Simulation summary

Sc4Rh2PtGa (R-3m), neutral Ga vacancy defect, 32-atom simulation cell, with respect to the elemental phases; DFT (PBEsol); E_f: 1.36 eV
La2CoCuO6 (R-3), neutral Co antisite on the Cu site, 40-atom simulation cell, with respect to the elemental phases; DFT (PBEsol); E_f: -1.00 eV
Tl2HgSe2 (P21/c), neutral Hg interstitial, 30-atom cell, from the pure elements; r2SCAN meta-GGA; E_f: 1.02 eV
SrZn4Ge3 (P4/mmm), neutral Sr vacancy, 32-atom cell, from the pure elements; r2SCAN meta-GGA; E_f: 2.85 eV
Zn6S3Se2Te (Cm), neutral Zn vacancy defect (next to 1 S, 1 Se and 2 Te), 36-atom simulation cell, with respect to the elemental phases; r²SCAN+D3(BJ)-ATM; E_f: 2.36 eV
AuAgIn4 (P4/mmm), neutral Ag vacancy defect, 24-atom simulation cell, with respect to the elemental phases; r2SCAN meta-GGA; E_f: 0.54 eV
YRhAu2 (P4/mmm), neutral Rh antisite on the Au site, 32-atom simulation cell, with respect to the elemental phases; PET-MAD-S 1.6 (machine-learned potential); E_f: 0.07 eV
Zr6AuBi2 (P31m), neutral interstitial H atom, 27-atom simulation cell, with respect to the elemental phases; SG4 (remark: doubtful: it includes the strain energy of another functional's geometry); E_f: -0.68 eV